Simulation summary

DFT-HSE06 gives a W dopant on a Ga site (WGa) in β-Ga2O3 (charge +2, spin 1/2, on the Ga site with 6 O at a mean 2.00 Å, about Cs symmetry, nucleus: Ga with 4 O at 1.82 to 1.89 Å, 3.38 Å from the atom with the most spin, mean of 2 alike) a ⁶⁹Ga quadrupolar coupling constant CQ of 25.2 MHz, an EFG asymmetry parameter η of 0.11, a site spin magnetisation (Voronoi-cell integration) of 0.007 electrons, a PAW-sphere s spin population of the atom of 0.004 electrons, a net p-electron spin within the atom's projector augmented-wave sphere of 0.005 electrons and a d-orbital spin population in the atom's PAW sphere of 0.001 electrons. r²SCAN on HSE06 geometries gives Li on Ga's site in wurtzite GaN (P63mc) (charge +1, spin 3/2, about Cs symmetry, nucleus: Ga with 4 N at 1.93 to 1.96 Å, 1.96 Å from the atom with the most spin, mean of 2 alike) (remark: a lower, rearranged state exists; the ground state is unsure) a ⁶⁹Ga quadrupolar coupling constant CQ of 10.6 MHz and a site spin magnetisation (Voronoi-cell integration) of -0.005 electrons. DD-PBE0 on HSE06 geometries gives interstitial F next to interstitial H in InGaZnO4 (P2/m) (Ga and Zn ordered in rows, charge +1, spin 1/2, about C1 symmetry, nucleus: Ga with 5 O at 1.88 to 2.07 Å, 1.91 Å from the atom with the most spin) (remark: a lower, rearranged state exists) a ⁶⁹Ga quadrupolar coupling constant CQ of 13.3 MHz and a site spin magnetisation (Voronoi-cell integration) of -0.012 electrons.